Computed values

We ran unimolecular rate theory on ωB97M(2)//PBE0-D3(BJ) on gaseous Ta((CH3)3CN)(N(CH3)2)3 (10 Pa in 100 Pa of N2) (remark: the same calculation in ωB97M-V missed its lab check on main-group rates) and found that its log10 of the total unimolecular decomposition rate constant in s⁻¹ at 100 °C, one-step channels is -12.9, its log10 of the total unimolecular decomposition rate constant in s⁻¹ at 200 °C, one-step channels is -7.4, its log10 of the total unimolecular decomposition rate constant in s⁻¹ at 300 °C, one-step channels is -3.7, its log10 of the total unimolecular decomposition rate constant in s⁻¹ at 400 °C, one-step channels is -0.9 and its T at which k_uni,tot = 0.01 s⁻¹ (one-step decomposition) is 355 °C.
When the gas-phase reaction AlMe2(NEtMe) → AlMe2 + NEtMe is calculated with a collision-limit estimate on PBE0-D3(BJ) (remark: not checked against measurements), the maximum possible log10 k∞ at 200 °C, k∞ in s⁻¹ is -21.6, the maximum possible log10 k∞ at 300 °C, k∞ in s⁻¹ is -14.4 and the maximum possible log10 k∞ at 400 °C, k∞ in s⁻¹ is -9.4.
We ran HSE06 on r2SCAN geometries on a metal with a share of the trapped electrons at interstitial H (charge -1; with two electrons trapped on metals) in glassy InGaZnO₄ (remark: such values missed their lab check, which had only other elements; a learned potential made the glass; some sites may ionize in a larger cell; some sites aren't minima in HSE06; most sites include a lasting rearrangement of the glass; most sites are probably less stable than at charge +1) and found that its average magnitude of C_Q = e²qQ/h for ¹¹⁵In over the 32 sites with In–O coordination number 4 is 287 MHz and its average magnitude of C_Q = e²qQ/h for ¹¹⁵In over the 14 sites with In–O coordination number 5 is 223 MHz.
We ran r2SCAN+rVV10 on the reaction MoOCl4 → MoOCl3* + Cl* at a full inhibitor layer of aniline (bound by aniline → C6H6N* + ½ H2; 2.6 per nm²), less one molecule per cell, on bare molybdenum(110) (A = 1.54 nm² per cell) and found that its Bader atomic charge of the Cl atom taking part in the reaction, at the transition state is -0.67 e.
We ran r2SCAN+rVV10 on one Ne atom on free-standing monolayer 1H-MoS2 with one Mo vacancy and found that its zero-point contribution to the permeation TS energy with respect to the isolated gas-phase species is 0.039 eV.
When wurtzite ZnO doped with Sc (4.17% of cation sites), charge-compensated by cation vacancies (2.08% of cation sites) (stress-free, Zn₄₅Sc₂O₄₈ SQS supercell, one configuration) is calculated with LDA (remark: the same calculation in HSE06 missed its lab check), the calculated E_gap (counting any defect levels) is 0.8 eV.
When the gas-phase dissociative electron attachment e⁻ + CuCp2 → CuCp + Cp⁻ is calculated with PBE0-D3(BJ)//ωB97X-D3(BJ) (remark: not checked against measurements), the thermochemical threshold E_th(0 K) is 0.36 eV.
We ran B2GP-PLYP-D3(BJ)//ωB97X-D3(BJ) on the gas-phase dissociative ionization e⁻ + Ir(thd) → Ir + thd⁺ (rearranged) + 2 e⁻ (thd: 2,2,6,6-tetramethyl-3,5-heptanedionato) (remark: not checked against measurements; includes a large, rough spin-orbit shift) and found that its thermochemical threshold E_th(0 K) is 9.45 eV.
When an O atom (bonded to 3 In; 3.47 Å from the defect) at interstitial H (charge -1; as a hydroxyl; nearest metals In at 2.6 Å, In at 2.7 Å, In at 2.8 Å, In at 2.9 Å and In at 2.9 Å) in glassy In₂O₃ is calculated with r2SCAN (remark: such values missed their lab check; a learned potential made the glass; it may ionize in a larger cell; metals trap two of the electrons, and in HSE06 such forms are almost never as stable as charge +1; includes a lasting rearrangement of the glass), the ¹⁷O C_Q is 4.04 MHz and the η_Q is 0.57.
We ran scalar-relativistic ωB97M-V on a pair of neutral Ni and Y atoms in vacuum (lowest electronic state found, relative to the separated-atom limit) (remark: not checked against measurements) and found that its pair interaction energy at an interatomic distance of 0.6 Å is 980.9 eV, its pair interaction energy at an interatomic distance of 0.7 Å is 538.8 eV, its pair interaction energy at an interatomic distance of 0.8 Å is 299.7 eV, its pair interaction energy at an interatomic distance of 0.9 Å is 173.5 eV, its pair interaction energy at an interatomic distance of 1 Å is 103.6 eV and its pair interaction energy at an interatomic distance of 1.1 Å is 62.62 eV.
We ran ωB97X-D3(BJ) on gaseous BHCl2⁺ (doublet, cation of: dichloroborane) and found that its interatomic distance d(B-H) is 1.305 angstrom, its distance from central B to ligand Cl is 1.668 angstrom, its Cl–B–Cl angle is 147 deg, its narrowest Cl–B–H angle is 105 deg and its largest ∠Cl–B–H is 108 deg.
When the initial uptake of bis(ethylcyclopentadienyl)ruthenium with no inhibitor on bare Mo(110) vs. methylated amorphous SiO₂ standing in for SiOCH, σ(Si-CH₃) = 2.8 nm⁻², σ(OH) = 1.4 nm⁻² (partial pressure of the precursor: 10 Pa) is calculated with transition-state theory on r2SCAN+rVV10 (no better than guessing on published processes) (remark: this method missed its lab check on sticking probabilities; first steps on ideal surfaces, not a film's selectivity; one patch of a glass that a learned potential made; the slab may have a lower form; this approach missed its lab check on selectivity; uptake on Mo(110) may be too high; uptake on SiOCH may be too high), the log10[uptake rate on Mo(110) / uptake rate on SiOCH] at 250 °C is 18.6 and the log10[uptake rate on Mo(110) / uptake rate on SiOCH] at 350 °C is 15.6.
When Si randomly substituted for Rh in rhodium silicide (Pnma) (6.0 defects per 100 lattice sites, i.e. 12% of the Rh sublattice) is calculated with PBEsol (remark: a cell changed shape, which a film might not allow), the typical Rh–Rh nearest-neighbor distance is 2.82 angstrom, the typical shortest Rh–Si distance for each Rh atom is 2.36 angstrom and the typical Si–Si nearest-neighbor distance is 2.60 angstrom.
We ran PBEsol on perovskite-phase SrTiO₃ with Ba occupying 3 of the Sr sites in 4 formula units (lowest arrangement found, (110) film at +2% biaxial strain, space group Pm, pseudocubic axes a ≤ b, single domain at 0 K and fixed strain) (remark: the same calculation in r2SCAN+rVV10 missed its lab check; for one orientation of the dopants; the cell is polar, so this may be a frozen ferroelectric's response; omits the quantum motion that keeps real SrTiO3 non-polar) and found that its cross-plane relative permittivity ε_r from the D–E chord between ±1 MV/cm is 61.4, its out-of-plane induced polarization at 1 MV/cm is 5.35 μC cm⁻² and its energy density ∫E dP on charging to 1 MV/cm along the surface normal is 2.73 J/cm³.
We ran ωB97X-D3(BJ) on gaseous SnCl3(NEt2) (name: trichloro(diethylamido)tin) and found that its largest ∠Cl–Sn–N is 114 deg.
When an unsupported (110) nanosheet comprising 8 cationic layers of orthorhombic Pca21-HfO₂ (polar axis: c, adsorbed H₂O: 4 per face, cell area: 36 Å²) is calculated with PBEsol on r2SCAN+rVV10 geometries (remark: not checked against measurements), the E_rel w.r.t. monoclinic P21/c bulk and H₂O(g) at 0 K is -150.0 meV per cation and the energy of the parent bulk crystal relative to the bulk monoclinic (P21/c) phase is 60.0 meV per cation.
We ran B2GP-PLYP-D3(BJ)//ωB97X-D3(BJ) on gaseous CH3CO (name: acetyl radical) and found that its AIE is 6.92 eV and its AEA is 0.29 eV.
We ran r2SCAN+rVV10 on single Ir atom on bicrystalline freestanding monolayer h-BN, 21.8° tilt boundary, 5-7 ring structure with N-N bonds (remark: not checked against measurements; the highest hop lies on one face, not in the crossing) and found that its energy barrier for passing through the monolayer from its lowest-energy site is 2.15 eV.
When an N atom (bonded to 2 C and Ti; one of 4 alike) of gaseous tetrakis(ethylmethylamido)titanium (Ti(NEtMe)4) (single molecule in vacuum) is calculated with r2SCAN ΔSCF on r2SCAN+rVV10 geometries, the N 1s core-electron binding energy (CEBE) relative to vacuum after calibration to a single measured line is 402.60 eV, the ΔBE(N 1s) vs. gas-phase NH₃ (reference N bonded to 3 H) is -2.92 eV, the initial-state part of BE(N 1s) − BE(1s of N bonded to 3 H in NH₃ gas) is -0.38 eV and the screening term in ΔE_B(N 1s) relative to N bound to 3 H in NH₃(g) is -2.54 eV.
We ran HSE06 on H interstitial in 1:3:2 (In:Ga:Zn) amorphous In-Ga-Zn oxide (168-atom supercell, sample 5, E_F at the CBM, referenced to ½H₂) (remark: a learned potential made the glass; not checked against measurements; includes a lasting rearrangement of the glass) and found that its formation energy of a hydroxyl with two nearby trapped electrons at the most stable site in charge state -1 is 0.33 eV.
When fluorine displaced off-center from the silicon lattice site in titanium disilicide (Cmcm) (Wyckoff 4c site of Si, shortest interatomic distance 2.51 Å (to Si)) is calculated with LAK + defect scattering theory (remark: not checked against measurements), the direction-averaged residual resistivity per atomic percent in the dilute limit is 59.3 μΩ cm per at.%.
We ran harmonic transition-state theory on rev-vdW-DF2 on CH₃CNHCH₂* → CH₃CNHCH* + H* on Ru(0001) (remark: this method missed its lab check on barriers) and found that its log10 k_fwd (s⁻¹) at 200 °C is 10.4, its log10 k_fwd (s⁻¹) at 300 °C is 11.1, its log10 k_fwd (s⁻¹) at 400 °C is 11.5 and its log10 of the reverse rate constant in s⁻¹ at 300 °C, per site at unit coverages is 7.6.
We ran r2SCAN ΔSCF on r2SCAN+rVV10 geometries on an O atom (in C4H12HfO4; bonded to C and Hf; one of 2 alike) of reacted Hf(OMe)4 (turned into C4H12FHfO4 (with F from the slab, on Si)) on β-Si3N4(0001) with 6.0 F and 6.0 NH per nm² (surface concentration Γ = 0.67 nm⁻²) (remark: its lab check passed, but had no case like this; other products may be lower) and found that its O 1s core ionization energy (relative to the vacuum level of the surface with no adsorbate, calibrated using one experimental peak) is 536.20 eV.
When F⁻ production by DEA to gas-phase C₂F₃Br with CF₂CBr as the neutral fragment (parent molecule: bromotrifluoroethylene) is calculated with r2SCAN-D4//ωB97X-D3(BJ) (remark: not checked against measurements), the thermochemical threshold E_th(0 K) is 1.58 eV.